Calculated properties

| Crystal | Symmetry | Method | Onset of direct absorption at 1 per μm [eV] | Computed onset above band gap [eV] | Onset of direct absorption at 10 per μm [eV] | Direct absorption at 589 nm [per μm] | Efficiency of an ideal solar cell 0.5 μm thick by direct absorption [%] |
|---|---|---|---|---|---|---|---|
| CsSiB3O7 | #33 | r²SCAN shifted to the HSE06 gap | 8.04 | 0.72 | 8.75 | 0.00 | 0.0 |